DFT results

With rev-vdW-DF2, we obtain for monoclinic LiCuGa₂Se₂S₂ (C2) a mean electron mass of 0.15 m_e.

With MACE-MPA-0 (machine-learned potential), we obtain for tetragonal ordered Mg₀.₂₅Hg₀.₇₅O (I4/mmm) a volume of 14.3 Å³/atom.

Experimentally, SnBr2 (Pnma) at ambient pressure has a band gap of 3.4 eV. Calculations on monoclinic tin bromide SnBr₂ (C2/m) (at 4 GPa) with r²SCAN+rVV10 yield a theoretical band gap of 1.53 eV.

Calculations on tetragonal Zn₂GeTe₄ (I4̄2m) (-0.75% uniaxial strain along [100]) with r2SCAN yield an energy relative to the unstrained cell of 0.184 meV/atom and a uniaxial stress, positive in tension of -0.252 GPa.

Calculations on VTe2 (P-3m1) with BEEF-vdW (remark: doubtful: it relaxed to a cell whose proportions differ from the given one's by over 8%) yield a net moment of 0.40 μB/atom.

Calculations on trigonal Ru-Rh-Ag compound RuRh₂Ag (P3m1) with PBEsol yield a bulk modulus of 235 GPa.

With PBEsol, we obtain for orthorhombic Mo-Nb compound Mo₃Nb (Cmcm) a phonon-limited resistivity at 300 K of 4.5 μΩ cm.

Calculations on monoclinic Na₂LaBiTe₂S₂ (P2/m) with PBEsol (remark: doubtful: the cell and its end members may not have kept one structure) yield an energy of mixing from Na2LaBiTe4 and Na2LaBiS4 in the P2/m structure of 29.44 meV/atom.

In the lab, unstrained ScN (Fm-3m) shows a band gap of 0.9 eV. Calculations on rock-salt ScN (Fm-3m) (+1.5% uniaxial strain along [111]) with SCAN yield a theoretical band gap of 0.30 eV.

With r2SCAN, we obtain for rock-salt SnTe (Fm3̄m) (+3% uniaxial strain along [110]) an energy relative to the unstrained cell of 5.035 meV/atom and a uniaxial stress, positive in tension of 1.667 GPa.

Calculations on orthorhombic Mg-Pt compound Mg₅Pt₃ (Cmmm) with PET-OMat-S (machine-learned potential) (remark: without LO-TO splitting) yield a top optical phonon of 374 cm-1.

Calculations on monoclinic In₃GaNSb₃ (Pm) with r2SCAN yield a mean distance from the N site to its 4 nearest neighbours of 2.257 Å.